Relaxed structures from a DFT study of C on Si's site near the interface of nitrided SiO2 on 4H-SiC(11-20)

They can include metastable forms and reference structures, such as a clean host or a free molecule. Learned potentials proposed many of the starting structures, and made any amorphous part.

A periodic cell (C69H4N12O60Si106, charge -2), relaxed in r2SCAN:
251
Lattice="10.6618 0 0 0 10.0772 0 0.2082 1.0451 27.3764" pbc="T T T"
Si 2.636 0.171 0.615
C 2.723 2.13 0.566
Si 8.019 0.401 0.738
Si 0.948 2.883 0.652
Si 9.95 5.387 0.692
Si 6.196 7.819 0.729
C 6.306 9.692 0.703
Si 6.265 2.851 0.79
Si 4.589 5.287 0.791
Si 0.938 7.839 0.786
N 1.005 9.602 0.85
N 7.854 2.153 0.903
N 0.876 4.647 0.851
N 6.214 4.605 0.895
N 4.622 7.039 0.907
N 10.01 7.137 0.901
C 0.037 2.126 2.134
C 8.933 4.667 2.123
C 3.62 9.659 2.13
Si 0.079 0.237 2.181
Si 5.376 0.26 2.21
C 5.345 2.145 2.244
Si 3.578 2.746 2.214
Si 8.91 2.776 2.181
C 3.583 4.642 2.224
Si 1.819 5.27 2.213
Si 7.162 5.284 2.206
C 1.876 7.153 2.227
C 7.206 7.17 2.156
Si 3.649 7.754 2.222
Si 8.98 7.799 2.193
C 8.965 9.7 2.156
Si 2.719 0.219 3.72
Si 8.067 0.247 3.746
C 2.691 2.116 3.728
C 8.06 2.15 3.744
Si 0.917 2.752 3.729
C 0.935 4.644 3.748
Si 9.823 5.284 3.737
Si 6.296 7.801 3.744
C 0.939 9.687 3.743
C 6.286 9.69 3.73
Si 6.269 2.767 3.771
C 6.283 4.66 3.758
Si 4.494 5.276 3.773
C 4.516 7.174 3.775
C 9.829 7.183 3.754
Si 0.954 7.796 3.773
Si 0.058 0.232 5.292
Si 5.395 0.237 5.279
C 0.044 2.131 5.273
C 5.374 2.132 5.284
Si 3.596 2.748 5.282
Si 8.931 2.76 5.291
C 3.602 4.638 5.292
C 8.938 4.649 5.271
Si 1.823 5.273 5.294
Si 7.162 5.28 5.297
C 1.84 7.168 5.297
C 7.174 7.175 5.281
Si 3.618 7.795 5.305
Si 8.951 7.801 5.299
C 3.612 9.684 5.266
C 8.943 9.687 5.277
C 2.71 2.13 6.816
C 8.042 2.134 6.818
Si 0.935 2.756 6.825
Si 6.267 2.759 6.822
C 0.938 4.644 6.821
C 6.271 4.647 6.823
Si 4.495 5.276 6.836
Si 9.828 5.28 6.822
C 4.5 7.171 6.838
C 9.832 7.172 6.833
Si 0.944 7.798 6.837
Si 6.275 7.799 6.828
C 0.943 9.684 6.83
C 6.274 9.685 6.812
Si 2.714 10.314 6.826
Si 8.05 10.319 6.824
C 5.371 2.131 8.343
C 8.937 4.642 8.349
C 10.706 2.129 8.355
Si 3.596 2.755 8.367
Si 8.93 2.752 8.362
C 3.602 4.644 8.36
Si 1.825 5.274 8.366
Si 7.162 5.279 8.363
C 1.833 7.171 8.369
C 7.168 7.169 8.351
Si 3.61 7.798 8.38
Si 8.945 7.795 8.377
C 3.604 9.685 8.36
C 8.94 9.682 8.356
Si 5.383 10.31 8.354
Si 10.718 10.312 8.381
C 2.705 2.13 9.907
C 8.035 2.124 9.883
Si 0.925 2.748 9.907
Si 6.263 2.754 9.883
C 0.935 4.639 9.892
C 6.267 4.644 9.887
Si 4.494 5.276 9.899
Si 9.822 5.279 9.899
C 4.495 7.172 9.919
C 9.836 7.167 9.908
Si 0.944 7.8 9.92
Si 6.276 7.799 9.887
C 0.942 9.685 9.927
C 6.271 9.68 9.874
Si 2.716 10.31 9.915
Si 8.049 10.31 9.907
C 5.371 2.13 11.4
C 10.699 2.125 11.442
Si 8.904 2.74 11.441
Si 3.594 2.757 11.446
C 8.914 4.623 11.41
C 3.612 4.654 11.428
Si 1.824 5.278 11.427
Si 7.148 5.277 11.426
C 7.175 7.175 11.4
Si 8.957 7.812 11.444
C 8.927 9.689 11.439
Si 5.406 10.306 11.418
C 1.82 7.177 11.454
Si 3.626 7.794 11.478
C 3.61 9.687 11.458
Si 10.702 10.294 11.495
Si 6.252 2.76 12.94
Si 9.842 5.231 12.913
C 2.676 2.136 13.02
C 8.001 2.156 12.975
Si 0.904 2.734 13.011
C 0.942 4.624 12.956
C 6.244 4.636 12.987
Si 4.482 5.285 12.992
C 9.789 7.14 13.034
C 4.591 7.164 13.045
Si 0.935 7.804 13.024
Si 6.392 7.796 12.986
C 6.312 9.687 12.953
Si 2.69 10.327 13.002
Si 8.099 10.336 13.04
C 0.937 9.683 13.093
N 5.234 2.131 14.239
N 7.513 7.017 14.172
C 8.915 7.326 14.229
N 3.492 4.617 14.311
N 2.014 7.102 14.252
Si 5.348 10.441 14.35
N 10.659 2.088 14.358
Si 3.652 2.861 14.441
Si 7.27 5.29 14.416
Si 1.878 5.364 14.392
N 8.977 9.955 14.395
Si 9.003 2.681 14.495
C 8.997 4.574 14.488
Si 3.591 7.82 14.479
C 3.645 9.682 14.474
Si 10.556 10.387 14.564
H 3.136 10.04 15.378
O 9.52 7.037 15.459
O 6.288 10.086 15.602
O 0.899 5.148 15.707
H 8.393 2.284 15.781
O 6.461 4.922 15.779
Si 9.942 5.46 15.803
O 4.18 7.335 15.927
O 3.17 2.506 15.987
O 0.494 9.928 16.081
O 4.165 4.679 17.125
Si 5.752 5.04 17.196
Si 6.402 9.996 17.164
Si 3.347 3.313 17.387
O 9.525 5.167 17.358
Si 4.652 7.586 17.441
O 7.788 9.336 17.595
O 5.165 9.096 17.689
Si 0.545 9.975 17.691
O 6.422 1.388 17.799
O 5.851 6.545 17.767
O 1.915 3.579 18.065
O 0.398 1.434 18.163
O 6.421 3.989 18.225
O 1.963 9.431 18.278
O 4.226 2.505 18.505
O 3.445 7.322 18.493
O 10.099 9.148 18.578
Si 5.836 2.563 18.697
Si 9.87 5.068 18.922
Si 0.94 2.685 18.991
Si 8.546 9.298 19.001
O 0.443 6.064 19.3
Si 2.752 8.505 19.341
O 10.308 3.576 19.372
O 7.899 8.056 19.817
O 8.625 5.519 19.876
O 8.284 10.605 19.947
O 3.937 9.323 20.075
O 6.312 2.351 20.219
O 1.786 2.226 20.295
O 1.8 7.905 20.517
Si 0.667 6.787 20.732
Si 8.441 6.876 20.757
Si 7.213 1.222 20.948
O 9.91 7.398 21.238
Si 4.561 9.805 21.471
O 6.147 10.17 21.453
Si 2.347 1.863 21.746
O 3.746 1.072 21.825
O 1.039 5.705 21.891
O 7.473 6.625 22.022
O 8.054 1.974 22.119
O 1.187 0.984 22.475
O 4.309 8.621 22.547
O 2.652 3.183 22.641
O 9.68 4.124 22.643
O 7.001 4.228 22.945
Si 8.324 3.285 23.038
Si 0.18 5.164 23.158
Si 6.845 5.81 23.286
O 5.308 6.326 23.541
Si 4.944 7.903 23.843
O 10.178 6.377 23.967
O 6.401 8.542 24.061
Si 1.028 10.851 24.071
Si 2.315 3.404 24.207
O 1.197 4.553 24.248
O 10.136 10.732 24.429
O 1.912 9.594 24.526
O 8.587 2.796 24.567
O 7.694 5.998 24.662
O 1.646 2.068 24.824
O 8.89 8.27 25.049
O 7.564 10.533 25.008
O 3.6 3.758 25.097
Si 9.103 6.67 25.12
O 4.007 8.229 25.132
Si 8.899 1.342 25.198
Si 7.434 8.945 25.21
Si 2.85 9.178 25.781
Si 4.042 3.995 26.636
O 9.542 6.13 26.576
O 6.906 8.407 26.627
O 3.394 10.498 26.612
O 9.174 1.32 26.779
O 5.596 3.476 26.828
H 0.421 3.619 26.786
O 4.115 5.625 26.849
O 1.886 8.369 26.795
H 5.974 11.085 27.191

A periodic cell (C69H4N12O60Si106, charge -2), relaxed in r2SCAN:
251
Lattice="10.6618 0 0 0 10.0772 0 0.2082 1.0451 27.3764" pbc="T T T"
Si 2.627 0.174 0.598
C 2.713 2.138 0.558
Si 0.937 2.89 0.638
Si 8.004 0.411 0.728
Si 9.939 5.393 0.681
Si 6.187 7.824 0.712
C 6.291 9.698 0.696
Si 6.254 2.863 0.783
Si 4.575 5.295 0.78
Si 0.929 7.847 0.772
N 0.996 9.612 0.843
N 7.841 2.162 0.903
N 6.2 4.616 0.893
N 0.867 4.653 0.85
N 4.611 7.048 0.902
N 10 7.145 0.89
C 0.029 2.138 2.129
C 8.922 4.679 2.12
C 7.194 7.182 2.147
C 3.607 9.669 2.124
Si 0.066 0.248 2.171
Si 5.365 0.274 2.2
C 5.335 2.157 2.24
Si 3.57 2.755 2.206
Si 8.899 2.788 2.177
C 3.571 4.653 2.218
Si 1.807 5.283 2.209
Si 7.152 5.295 2.2
C 1.863 7.164 2.22
Si 3.635 7.763 2.213
Si 8.97 7.809 2.18
C 8.951 9.711 2.15
Si 2.707 0.232 3.716
Si 8.058 0.262 3.736
C 2.681 2.132 3.724
C 8.052 2.166 3.745
Si 0.905 2.765 3.729
C 0.923 4.659 3.747
Si 9.809 5.297 3.733
C 9.818 7.198 3.744
Si 6.287 7.813 3.736
C 0.926 9.7 3.735
C 6.274 9.705 3.721
Si 6.258 2.781 3.766
C 6.273 4.675 3.755
Si 4.482 5.288 3.769
C 4.505 7.189 3.764
Si 0.945 7.807 3.762
Si 0.048 0.255 5.289
Si 5.381 0.255 5.276
C 10.699 2.15 5.273
C 5.368 2.151 5.283
Si 3.586 2.767 5.284
Si 8.925 2.779 5.295
C 3.591 4.657 5.289
C 8.927 4.668 5.272
Si 1.813 5.289 5.297
Si 7.152 5.3 5.297
C 1.827 7.187 5.289
C 7.162 7.194 5.268
Si 3.606 7.812 5.3
Si 8.938 7.816 5.293
C 3.601 9.702 5.26
C 8.932 9.705 5.267
Si 8.043 0.26 6.818
C 2.703 2.151 6.818
C 8.036 2.158 6.822
Si 0.926 2.776 6.829
Si 6.258 2.78 6.831
C 0.929 4.664 6.825
C 6.262 4.669 6.823
Si 4.484 5.296 6.838
Si 9.817 5.303 6.833
C 4.488 7.192 6.828
C 9.82 7.195 6.818
Si 0.934 7.814 6.839
Si 6.268 7.818 6.818
C 0.934 9.704 6.822
C 6.264 9.707 6.802
Si 2.708 10.334 6.823
C 5.366 2.157 8.348
C 7.155 7.196 8.333
C 8.931 9.708 8.336
C 10.702 2.154 8.359
Si 3.592 2.779 8.376
Si 8.925 2.786 8.378
C 3.595 4.668 8.362
C 8.931 4.673 8.362
Si 1.816 5.3 8.378
Si 7.155 5.304 8.372
C 1.819 7.193 8.363
Si 3.592 7.818 8.38
Si 8.938 7.815 8.384
C 3.596 9.708 8.352
Si 5.373 10.34 8.351
Si 10.705 10.334 8.382
C 2.703 2.156 9.912
C 8.03 2.168 9.9
Si 0.922 2.779 9.919
Si 6.255 2.789 9.896
C 0.931 4.665 9.901
C 6.265 4.669 9.893
Si 4.493 5.303 9.911
Si 9.812 5.321 9.931
C 4.486 7.2 9.904
C 9.809 7.204 9.909
Si 0.918 7.808 9.926
Si 6.27 7.82 9.881
C 0.939 9.702 9.916
C 6.264 9.715 9.863
Si 2.707 10.332 9.917
Si 8.048 10.35 9.881
C 10.702 2.148 11.443
C 5.372 2.182 11.421
C 3.623 4.682 11.443
Si 7.155 5.313 11.446
C 1.822 7.187 11.448
C 7.146 7.186 11.364
C 3.594 9.715 11.45
C 8.941 9.754 11.372
Si 5.378 10.355 11.405
Si 3.586 2.791 11.468
Si 8.913 2.773 11.478
C 8.931 4.669 11.466
Si 1.827 5.285 11.452
Si 3.619 7.813 11.479
Si 10.705 10.325 11.474
Si 8.889 7.883 11.553
Si 6.397 7.846 12.95
C 6.266 9.731 12.913
C 8.01 2.134 13.028
C 2.658 2.157 13.044
Si 0.867 2.722 13.036
Si 6.271 2.812 12.989
C 0.933 4.642 12.982
C 6.309 4.707 13.04
Si 4.524 5.32 13.013
Si 9.843 5.332 13.027
C 4.586 7.201 13.026
C 9.855 7.222 13.03
Si 0.965 7.786 13.044
Si 2.689 10.345 13.015
Si 8.057 10.271 12.954
C 0.947 9.673 13.073
C 8.676 8.05 13.635
N 7.504 7.233 14.176
N 8.976 9.46 14.202
N 10.534 1.948 14.31
N 5.234 2.159 14.254
N 3.53 4.631 14.304
N 2.043 7.093 14.268
Si 5.347 10.47 14.345
Si 1.905 5.351 14.434
Si 8.983 2.772 14.533
Si 3.656 2.888 14.462
Si 7.384 5.498 14.485
Si 3.609 7.826 14.487
C 3.651 9.698 14.481
Si 10.524 10.236 14.535
C 9.057 4.668 14.593
H 3.143 10.056 15.386
O 6.334 10.101 15.564
O 1.041 4.941 15.745
H 8.377 2.254 15.781
O 6.484 5.087 15.785
O 4.227 7.356 15.928
O 3.165 2.526 15.996
Si 10.108 5.46 16.037
O 0.399 9.895 16.069
O 9.933 6.986 16.163
O 4.189 4.685 17.129
Si 6.435 10.004 17.135
Si 5.773 5.083 17.206
Si 3.366 3.322 17.403
O 9.684 4.628 17.433
Si 4.671 7.613 17.452
O 7.806 9.318 17.568
O 6.489 1.406 17.745
O 5.18 9.134 17.673
Si 0.512 9.928 17.681
O 5.846 6.569 17.832
O 0.408 1.402 18.143
O 1.956 3.53 18.143
O 6.457 4 18.195
O 1.954 9.405 18.224
O 4.282 2.492 18.475
O 3.463 7.344 18.496
O 10.105 9.121 18.615
Si 5.889 2.565 18.658
Si 1.004 2.582 19.043
Si 9.933 4.865 18.988
Si 8.542 9.216 18.983
O 0.453 5.954 19.306
Si 2.723 8.509 19.322
O 10.441 3.454 19.636
O 7.896 7.945 19.756
O 8.65 5.388 19.874
O 8.266 10.507 19.953
O 3.871 9.365 20.085
O 6.354 2.321 20.182
O 1.923 2.017 20.262
O 1.765 7.882 20.477
Si 0.663 6.733 20.7
Si 8.442 6.772 20.704
Si 7.216 1.175 20.928
O 9.894 7.317 21.21
O 6.133 10.142 21.444
Si 4.554 9.76 21.482
Si 2.374 1.783 21.768
O 1.064 5.696 21.9
O 3.76 0.993 21.982
O 7.462 6.556 21.98
O 8.063 1.932 22.103
O 1.162 0.96 22.485
O 4.326 8.524 22.509
O 2.636 3.145 22.622
O 9.671 4.122 22.643
O 6.993 4.175 22.942
Si 8.33 3.249 23.012
Si 0.186 5.151 23.145
Si 6.853 5.762 23.26
O 5.322 6.277 23.559
Si 4.951 7.854 23.829
O 10.206 6.367 23.973
O 6.401 8.513 24.048
Si 1.026 10.826 24.077
Si 2.309 3.377 24.188
O 1.19 4.521 24.241
O 8.599 2.765 24.546
O 1.92 9.572 24.524
O 10.143 10.689 24.462
O 7.712 5.964 24.633
O 1.652 2.043 24.829
O 7.561 10.51 25.008
O 3.592 3.747 25.085
Si 9.108 6.647 25.101
O 4.018 8.214 25.124
O 8.885 8.247 25.05
Si 8.896 1.32 25.19
Si 7.43 8.922 25.195
Si 2.862 9.164 25.771
Si 4.032 4 26.617
O 9.532 6.12 26.574
O 6.894 8.4 26.62
O 3.395 10.489 26.612
O 9.157 1.324 26.778
O 5.587 3.485 26.825
H 0.406 3.627 26.777
O 4.102 5.629 26.841
O 1.893 8.368 26.797
H 5.961 11.09 27.182

A periodic cell (C69H4N12O60Si106, charge -1, net moment 1 μB), relaxed in r2SCAN:
251
Lattice="10.6618 0 0 0 10.0772 0 0.2082 1.0451 27.3764" pbc="T T T"
Si 2.634 0.172 0.604
C 2.722 2.132 0.563
Si 0.946 2.882 0.639
Si 8.016 0.402 0.729
Si 9.949 5.387 0.683
Si 6.197 7.817 0.716
C 6.302 9.691 0.702
Si 6.265 2.854 0.784
Si 4.586 5.288 0.782
Si 0.935 7.843 0.775
N 7.851 2.153 0.905
N 0.875 4.645 0.852
N 6.21 4.607 0.896
N 4.622 7.04 0.908
N 10.008 7.138 0.899
N 1.004 9.606 0.851
C 0.039 2.128 2.132
C 8.932 4.668 2.121
C 3.617 9.66 2.129
Si 0.074 0.239 2.175
Si 5.375 0.264 2.203
C 5.345 2.147 2.243
Si 3.58 2.745 2.207
Si 8.909 2.778 2.177
C 3.58 4.643 2.221
Si 1.817 5.273 2.207
Si 7.162 5.285 2.2
C 1.873 7.154 2.222
C 7.203 7.172 2.153
Si 3.644 7.754 2.214
Si 8.978 7.799 2.186
C 8.961 9.701 2.157
Si 2.717 0.219 3.717
Si 8.067 0.248 3.739
C 2.691 2.118 3.726
C 8.061 2.151 3.747
Si 0.915 2.752 3.727
C 0.932 4.645 3.748
Si 9.819 5.283 3.73
Si 6.296 7.799 3.739
C 0.936 9.687 3.741
C 6.284 9.691 3.728
Si 6.268 2.767 3.765
C 6.282 4.661 3.757
Si 4.492 5.274 3.767
C 4.514 7.176 3.769
C 9.828 7.184 3.752
Si 0.955 7.794 3.762
Si 0.058 0.239 5.29
Si 5.391 0.238 5.278
C 0.047 2.133 5.274
C 5.377 2.134 5.285
Si 3.596 2.75 5.28
Si 8.935 2.761 5.291
C 3.601 4.641 5.29
C 8.936 4.651 5.27
Si 1.823 5.273 5.291
Si 7.161 5.283 5.294
C 1.837 7.17 5.293
C 7.172 7.177 5.277
Si 3.617 7.796 5.3
Si 8.947 7.8 5.295
C 3.611 9.685 5.266
C 8.942 9.688 5.277
C 2.712 2.132 6.818
C 8.044 2.136 6.82
Si 0.936 2.756 6.824
Si 6.266 2.759 6.826
C 0.938 4.645 6.822
C 6.27 4.649 6.823
Si 4.492 5.276 6.833
Si 9.826 5.28 6.821
C 4.499 7.172 6.834
C 9.831 7.174 6.828
Si 0.946 7.797 6.836
Si 6.277 7.798 6.822
C 0.943 9.685 6.829
C 6.274 9.686 6.812
Si 2.718 10.315 6.823
Si 8.053 10.318 6.825
C 5.375 2.134 8.347
C 8.936 4.646 8.35
C 7.165 7.172 8.348
C 10.71 2.132 8.357
Si 3.599 2.756 8.37
Si 8.933 2.755 8.367
C 3.602 4.646 8.36
Si 1.825 5.277 8.367
Si 7.161 5.279 8.363
C 1.832 7.173 8.365
Si 3.607 7.798 8.379
Si 8.943 7.797 8.375
C 3.606 9.687 8.36
C 8.941 9.684 8.357
Si 5.384 10.318 8.357
Si 10.717 10.315 8.383
C 2.707 2.133 9.908
C 8.039 2.127 9.889
Si 0.926 2.75 9.914
Si 6.264 2.754 9.888
C 0.936 4.642 9.892
C 6.268 4.646 9.888
Si 4.494 5.279 9.902
Si 9.822 5.277 9.898
C 4.495 7.175 9.915
C 9.837 7.17 9.909
Si 0.949 7.8 9.916
Si 6.276 7.8 9.891
C 0.943 9.687 9.928
C 6.274 9.683 9.877
Si 2.719 10.312 9.92
Si 8.055 10.31 9.911
C 5.373 2.133 11.404
C 10.701 2.129 11.445
Si 8.909 2.745 11.446
C 8.918 4.631 11.412
C 3.614 4.659 11.431
Si 1.828 5.277 11.43
Si 7.147 5.281 11.431
C 7.171 7.177 11.399
C 8.933 9.686 11.442
Si 5.404 10.308 11.425
Si 3.593 2.76 11.454
C 1.818 7.182 11.454
Si 3.625 7.798 11.481
Si 8.947 7.807 11.451
C 3.611 9.689 11.459
Si 10.705 10.304 11.5
Si 9.838 5.23 12.93
C 2.676 2.14 13.025
C 8.001 2.162 12.973
Si 0.906 2.739 13.018
Si 6.252 2.762 12.95
C 0.943 4.631 12.954
C 6.245 4.638 12.99
Si 4.483 5.287 13
C 9.792 7.134 13.035
C 4.59 7.168 13.045
Si 0.938 7.802 13.042
Si 6.392 7.796 12.994
C 6.313 9.689 12.955
Si 2.69 10.328 13.008
Si 8.102 10.343 13.048
C 0.937 9.682 13.091
N 5.234 2.133 14.241
N 7.495 7.014 14.18
N 3.489 4.618 14.311
N 2.019 7.103 14.255
C 8.907 7.347 14.253
N 10.664 2.094 14.361
Si 7.265 5.289 14.425
Si 1.877 5.367 14.401
N 8.983 9.977 14.397
Si 5.35 10.443 14.359
Si 9.004 2.679 14.503
Si 3.653 2.862 14.454
C 8.994 4.573 14.492
Si 3.594 7.823 14.488
C 3.646 9.685 14.476
Si 10.562 10.392 14.575
H 3.136 10.043 15.381
O 9.511 7.03 15.472
O 6.294 10.081 15.601
O 0.894 5.149 15.706
H 8.391 2.283 15.785
O 6.455 4.913 15.779
Si 9.937 5.457 15.816
O 4.19 7.332 15.924
O 3.169 2.506 15.992
O 0.504 9.927 16.078
O 4.163 4.676 17.123
Si 5.75 5.037 17.204
Si 6.405 9.996 17.168
Si 3.346 3.312 17.399
O 9.52 5.156 17.362
Si 4.655 7.584 17.444
O 7.791 9.336 17.594
O 5.165 9.096 17.683
Si 0.549 9.974 17.694
O 6.418 1.392 17.788
O 5.854 6.544 17.765
O 1.91 3.578 18.064
O 0.394 1.435 18.152
O 6.422 3.987 18.229
O 1.968 9.434 18.276
O 4.226 2.504 18.511
O 3.442 7.32 18.485
O 10.102 9.143 18.571
Si 5.837 2.56 18.702
Si 9.866 5.061 18.931
Si 0.936 2.681 18.991
Si 8.549 9.293 19.002
O 0.438 6.06 19.299
Si 2.752 8.503 19.34
O 10.304 3.569 19.375
O 7.9 8.05 19.812
O 8.62 5.513 19.88
O 8.286 10.6 19.947
O 3.943 9.313 20.072
O 6.316 2.342 20.22
O 1.787 2.215 20.288
O 1.798 7.903 20.511
Si 0.666 6.785 20.73
Si 8.44 6.873 20.758
Si 7.216 1.214 20.951
O 9.909 7.393 21.239
Si 4.564 9.799 21.47
O 6.149 10.162 21.456
Si 2.348 1.856 21.739
O 3.745 1.064 21.822
O 1.041 5.702 21.888
O 7.471 6.624 22.024
O 8.056 1.967 22.123
O 1.185 0.982 22.472
O 4.306 8.617 22.549
O 2.653 3.178 22.632
O 9.681 4.12 22.643
O 7.002 4.224 22.946
Si 8.326 3.281 23.036
Si 0.183 5.159 23.153
Si 6.844 5.805 23.284
O 5.308 6.322 23.547
Si 4.946 7.898 23.839
O 10.183 6.372 23.967
O 6.402 8.54 24.058
Si 1.03 10.85 24.066
Si 2.315 3.4 24.197
O 1.199 4.549 24.246
O 10.141 10.726 24.436
O 1.914 9.592 24.524
O 8.589 2.794 24.568
O 7.693 5.995 24.663
O 1.651 2.065 24.823
O 7.566 10.53 25.017
O 3.601 3.755 25.091
Si 9.103 6.665 25.111
O 4.014 8.228 25.137
O 8.895 8.267 25.052
Si 8.901 1.341 25.194
Si 7.438 8.94 25.202
Si 2.854 9.176 25.772
Si 4.042 3.997 26.624
O 9.541 6.126 26.575
O 6.909 8.402 26.624
O 3.395 10.495 26.615
O 9.175 1.322 26.781
O 5.595 3.477 26.828
H 0.413 3.618 26.779
O 4.111 5.625 26.846
O 1.889 8.372 26.794
H 5.97 11.082 27.188
